DFT results

At the r2SCAN+SOC level, BaGaSbF (P4/nmm) shows a formation energy per atom of -1.91 eV/atom.
At the PET-OMat-S (machine-learned potential) level, Ta₄FePt (No. 124) shows a formation energy per atom of -0.29 eV/atom.
At the r2SCAN-L level, Sc₅GeS₄ (No. 87) (remark: doubtful: it includes the strain energy of another functional's geometry) shows a formation energy per atom of -1.83 eV/atom.
At the DFT (LDA) level, Ni5Cu6 (C2/m) (remark: doubtful: it includes the strain energy of another functional's geometry) shows a formation energy per atom of 0.03 eV/atom.
According to DFT-r2SCAN, FeCuSb₂Te₂ (No. 26) (remark: not the ground state) has a formation energy per atom of 0.05 eV/atom.
According to DFT-r2SCAN, Ti₅In₆ (No. 71) has a formation energy per atom of -0.18 eV/atom.
At the MS-PBEl level, ordered W₀.₅Mo₀.₅S₂ (No. 7) (remark: doubtful: it includes the strain energy of another functional's geometry) shows a formation energy per atom of -0.74 eV/atom.
At the DFT-PBEsol level, Ta₅Nb₄Ru (No. 123) shows a formation energy per atom of -0.10 eV/atom.
At the DFT-r2SCAN level, TiTaMo2 (P4mm) shows a formation energy per atom of -0.08 eV/atom.
At the DFT-HSE06 level, Sc₄SbTe₃S (No. 8) shows a formation energy per atom of -1.49 eV/atom.
According to vdW-DF, RbAgAu2Se2 (C2/m) (remark: doubtful: it relaxed to a cell whose proportions differ from the given one's by over 8%) has a formation energy per atom of -0.46 eV/atom.
At the GAM level, beta-Nb2C (P-31m) (remark: doubtful: it includes the strain energy of another functional's geometry) shows a formation energy per atom of -0.18 eV/atom. In the lab, Nb2C (phase not stated) shows a formation enthalpy of -45.4 kcal/mol (298 K).
At the rVV10 level, a sheet of HfNbS2Te2 (P2/m) (1 layer) shows a formation energy per atom of -0.87 eV/atom.
According to DFT-HSE06, Ta₂Nb₆Co (No. 71) has a formation energy per atom of 0.06 eV/atom.
According to DFT-PBEsol, Ga₂TeSe₄ (No. 87) has a formation energy per atom of -0.42 eV/atom.
According to DFT-r2SCAN, Cd₂ZnSSe₂ (No. 36) has a formation energy per atom of -0.82 eV/atom.
According to DFT-HSE06, AgBS2 (C2/c) (remark: doubtful: it relaxed to a cell whose proportions differ from the given one's by over 8%) has a formation energy per atom of -0.35 eV/atom.
At the DFT-r2SCAN level, Cu₁₀Al₃ZnGa₂ (No. 38) (remark: doubtful: it includes the strain energy of another functional's geometry) shows a formation energy per atom of -0.15 eV/atom.
According to DFT-PBEsol, Ti2Cr2C3 (R-3m) has a formation energy per atom of -0.29 eV/atom.
At the DFT-PBEsol level, Y₂BiSbO₈ (No. 65) shows a formation energy per atom of -2.20 eV/atom.
At the MACE-MPA-0 (machine-learned potential) level, Nb₄Fe₂NiPtSn₄ (No. 82) shows a formation energy per atom of -0.29 eV/atom.
At the DFT-r2SCAN level, Ga₃N₂P (No. 44) shows a formation energy per atom of -0.43 eV/atom.
According to PET-OMat-S (machine-learned potential), AgNi₂Pd₂Sn (No. 44) has a formation energy per atom of -0.04 eV/atom.
According to AM05, Ag₃SnSb (No. 11) (remark: doubtful: it includes the strain energy of another functional's geometry) has a formation energy per atom of 0.03 eV/atom.
According to PET-OMat-S (machine-learned potential), CaPd₂Sb (No. 62) has a formation energy per atom of -0.78 eV/atom.
According to r2SCAN+rVV10, In₄GeS₃ (No. 59) has a formation energy per atom of -0.45 eV/atom.
According to r2SCAN+D3(BJ)+SOC, SnGeSSe3 (P3m1) has a formation energy per atom of -0.31 eV/atom.
At the DFT-r2SCAN level, Ba₃Al₂SnO₉ (No. 164) shows a formation energy per atom of -2.68 eV/atom.
According to PET-MAD-S 1.6 (machine-learned potential), Hg₂Zn₈S₂Te₅Se₃ (No. 5) has a formation energy per atom of -0.62 eV/atom.
At the DFT-r2SCAN level, V3Rh2Pt (P4/mmm) shows a formation energy per atom of -0.47 eV/atom.
At the SCAN+rVV10 level, ZrAu (No. 123) shows a formation energy per atom of -0.73 eV/atom.
According to DFT-r2SCAN, LaRhGe (P63/mmc) has a formation energy per atom of -0.94 eV/atom.